DFT results

rev-vdW-DF2 run on CHCHCCHCH on the Si-terminated (021) facet of TiSi2 in the C49 structure (axis convention a < c < b) finished: net Bader charge on the adsorbate = -2.73 e, work function change on adsorption (one adsorbate per 1.36 nm²) = -0.43 eV, highest harmonic wavenumber of the adsorbate = 3019 cm-1
rev-vdW-DF2 run on MoO2NCl adsorbed on the Mo/N-terminated (001) surface of β-Mo2N finished: net Bader charge on the adsorbate = -1.96 e, work function change on adsorption (one adsorbate per 1.08 nm²) = 0.82 eV, highest harmonic wavenumber of the adsorbate = 744 cm-1
rev-vdW-DF2 run on cyclo[C(C(C)(CH3))CCC(C)CHCH]* on Ru(0001) finished: net Bader charge on the adsorbate = -1.30 e, work function change on adsorption (one adsorbate per 1.59 nm²) = -0.54 eV, highest harmonic wavenumber of the adsorbate = 3097 cm-1
rev-vdW-DF2 run on Rh(C2H5)Cl2* on Al/Rh-terminated RhAl(110) finished: net Bader charge on the adsorbate = -1.23 e, work function change on adsorption (one adsorbate per 1.01 nm²) = -0.18 eV, highest harmonic wavenumber of the adsorbate = 3058 cm-1
rev-vdW-DF2 run on CNH* on Hf/N-terminated HfN(100) (remark: the program warned about an electronic state) finished: net Bader charge on the adsorbate = -0.94 e, work function change on adsorption (one adsorbate per 1.03 nm²) = 0.03 eV, highest harmonic wavenumber of the adsorbate = 3255 cm-1
r2SCAN+rVV10 run on SiBr4 adsorbed at the hydroxylated (001) surface of anatase TiO2, with a terminal OH density of 4.7 nm⁻², molecular adsorption, coverage 0.78 nm⁻² (remark: the real surface's reconstruction is left out) finished: net Bader charge on the adsorbate = 0.24 e, vacuum level shift on adsorption = 0.15 eV
r2SCAN+rVV10 run on CF3COOH on a distorted clean cubic TaN(100) surface, molecular adsorption, coverage 0.65 nm⁻² (remark: the thin slab distorts; the surface is metastable, as it has a lower form) finished: net Bader charge on the adsorbate = -1.25 e, work function change on adsorption = 0.51 eV
r2SCAN+rVV10 run on GaMe3 adsorbed on hydroxylated wurtzite ZnO(10-10), with 3.0 terminal OH, 3.0 bridging OH and 3.0 H2O per nm², molecular adsorption, coverage 0.75 nm⁻² (remark: a bond of the surface opens) finished: net Bader charge on the adsorbate = -0.08 e, vacuum level shift on adsorption = 0.69 eV
rev-vdW-DF2 run on surface-bound Si2 on silicon-terminated TaSi2(10-12) (remark: the surface itself rearranges) finished: net Bader charge on the adsorbate = -0.23 e, work function change on adsorption (one adsorbate per 1.53 nm²) = 0.00 eV, highest harmonic wavenumber of the adsorbate = 430 cm-1
r2SCAN+rVV10 run on SiHCl3/Si(100)-(2×1)-Cl (one Cl bonded to each dimer atom), molecular adsorption, coverage 0.85 nm⁻² finished: net Bader charge on the adsorbate = 0.00 e, vacuum level shift on adsorption = -0.20 eV
rev-vdW-DF2 run on Pt(CH2)(CH3) on the Si-terminated PtSi(011) surface (axes b < a < c) finished: net Bader charge on the adsorbate = -1.45 e, work function change on adsorption (one adsorbate per 1.58 nm²) = -0.11 eV, highest harmonic wavenumber of the adsorbate = 3018 cm-1
r2SCAN+rVV10 run on H2O-adsorbed hydroxylated m-HfO2 (-111) surface, 2.3 bridging and 2.3 terminal OH groups/nm², molecular adsorption, coverage 0.76 nm⁻² finished: net Bader charge on the adsorbate = 0.01 e, vacuum level shift on adsorption = -0.16 eV
r2SCAN+rVV10 run on AlMe3 adsorbed on chlorinated α-Al2O3(0001), with 5.1 terminal Cl and 5.1 bridging OH per nm², molecular adsorption, coverage 0.73 nm⁻² (remark: at best metastable, as a reacted form is lower in r2SCAN+rVV10) finished: net Bader charge on the adsorbate = 0.06 e, vacuum level shift on adsorption = -0.18 eV
rev-vdW-DF2 run on SiClI2 adsorbate on the silicon-terminated (112) face of tetragonal-phase WSi2 finished: net Bader charge on the adsorbate = -0.26 e, work function change on adsorption (one adsorbate per 1.24 nm²) = 0.29 eV, highest harmonic wavenumber of the adsorbate = 511 cm-1
r2SCAN+rVV10 run on atomic H adsorbed on bare GaSb(110), coverage 0.63 per nm² (remark: a self-trapped state could be lower; the gap nearly closes, so it's sensitive to the cell and method) finished: net Bader charge on the adsorbate = -0.36 e, vacuum level shift on adsorption = 0.22 eV, magnitude of the adsorbate's Hirshfeld spin moment = 0.00 μB
r2SCAN+rVV10 run on InMe3 adsorbed on β-Si3N4(0001) with 6.0 OH and 6.0 NH per nm², coverage 0.67 per nm², intact (remark: the surface is metastable, as it has a lower form) finished: net Bader charge on the adsorbate = 0.01 e, vacuum level shift on adsorption = -0.20 eV
r2SCAN+rVV10 run on Hf(NEt2)4 adsorbed on amorphous SiO2 with 4.1 Si-CH3 per nm², molecular adsorption, coverage 0.34 nm⁻² (remark: one small patch, and a learned potential made the glass) finished: net Bader charge on the adsorbate = 0.01 e, vacuum level shift on adsorption = 0.09 eV
rev-vdW-DF2 run on Al(C2H5)3F adsorbed on Al-terminated γ-TiAl(110) finished: net Bader charge on the adsorbate = -0.99 e, work function change on adsorption (one adsorbate per 1.37 nm²) = 0.33 eV, highest harmonic wavenumber of the adsorbate = 3000 cm-1
r2SCAN+rVV10 run on HCl(ads) on clean Cu(100), molecular adsorption, coverage 0.99 nm⁻² (remark: at best metastable, as a reacted form is lower in r2SCAN+rVV10) finished: net Bader charge on the adsorbate = -0.02 e, work function change on adsorption = -0.10 eV
rev-vdW-DF2 run on adsorbed Ni(PF3)2 on Ni–Si-terminated NiSi(010) (lattice constants ordered b < a < c) finished: net Bader charge on the adsorbate = -0.36 e, work function change on adsorption (one adsorbate per 1.16 nm²) = 0.28 eV, highest harmonic wavenumber of the adsorbate = 841 cm-1
rev-vdW-DF2 run on Mo(CO)(ads) on Mo(321) finished: net Bader charge on the adsorbate = -1.25 e, work function change on adsorption (one adsorbate per 1.11 nm²) = -0.05 eV, highest harmonic wavenumber of the adsorbate = 867 cm-1
r2SCAN+rVV10 run on HfBr4(ads) on clean Co(0001), molecular adsorption, coverage 1.19 nm⁻² finished: net Bader charge on the adsorbate = -0.41 e, work function change on adsorption = -0.49 eV, magnitude of the adsorbate's Hirshfeld spin moment = 0.29 μB
r2SCAN+rVV10 run on BCl3 adsorbed on hydroxylated β-Ga2O3(010), with 5.8 terminal OH and 5.8 bridging OH per nm², coverage 0.73 per nm², intact (remark: a bond of the surface opens) finished: net Bader charge on the adsorbate = 0.02 e, vacuum level shift on adsorption = 0.53 eV
r2SCAN+rVV10 run on Hf(MeCp)2Me(OMe) adsorbed on amorphous Si2N2O with 1.7 NH2, 3.4 OH and 3.4 NH per nm², molecular adsorption, coverage 0.85 nm⁻² (remark: one small patch, and a learned potential made the glass; the surface is metastable, as it has a lower form) finished: net Bader charge on the adsorbate = 0.02 e, vacuum level shift on adsorption = -0.42 eV
r2SCAN+rVV10 run on AlMe2Cl adsorbed on fluorinated hexagonal La2O3(0001), with 15.0 F per nm², molecular adsorption, coverage 0.83 nm⁻² (remark: one of several forms of this termination; the surface is metastable, as it has a lower form) finished: net Bader charge on the adsorbate = 0.10 e, vacuum level shift on adsorption = 0.27 eV
rev-vdW-DF2 run on OOH(ads) on Ir(111) (remark: some starts fell apart, so it may be short-lived) finished: net Bader charge on the adsorbate = -0.40 e, work function change on adsorption (one adsorbate per 1.03 nm²) = -0.49 eV, highest harmonic wavenumber of the adsorbate = 3547 cm-1
rev-vdW-DF2 run on SiBr2Cl/MoSi2(110) (tetragonal phase, Mo/Si-terminated) finished: net Bader charge on the adsorbate = -0.60 e, work function change on adsorption (one adsorbate per 1.25 nm²) = 0.47 eV, highest harmonic wavenumber of the adsorbate = 510 cm-1
r2SCAN+rVV10 run on NH on the bare TiN(100) surface, molecular adsorption, coverage 0.86 nm⁻² (remark: the program warned about an electronic state; a bond of the surface opens) finished: net Bader charge on the adsorbate = -0.89 e, work function change on adsorption = 0.42 eV, magnitude of the adsorbate's Hirshfeld spin moment = 0.00 μB
rev-vdW-DF2 run on CH2C(CH2)CCH adsorbed on Ru/Si-terminated CsCl-type RuSi(110) finished: net Bader charge on the adsorbate = -2.13 e, work function change on adsorption (one adsorbate per 0.97 nm²) = -0.65 eV, highest harmonic wavenumber of the adsorbate = 3114 cm-1
r2SCAN+rVV10 run on SiH3(NiPr2) adsorbed on Ge(100)-(2×1), with one Cl on each dimer atom, coverage 0.78 per nm², intact (remark: at best metastable, as a reacted form is lower in r2SCAN+rVV10) finished: net Bader charge on the adsorbate = 0.04 e, vacuum level shift on adsorption = -0.24 eV
rev-vdW-DF2 run on surface-bound Ti(C2H4)Br3 on aluminum-terminated Al3Ti(110) finished: net Bader charge on the adsorbate = -2.21 e, work function change on adsorption (one adsorbate per 1.4 nm²) = 0.16 eV, highest harmonic wavenumber of the adsorbate = 2992 cm-1
rev-vdW-DF2 run on SiH2F on δ-Ni2Si(100), Ni-terminated, in the b < a < c axis setting finished: net Bader charge on the adsorbate = 0.11 e, work function change on adsorption (one adsorbate per 1.05 nm²) = 0.17 eV, highest harmonic wavenumber of the adsorbate = 1530 cm-1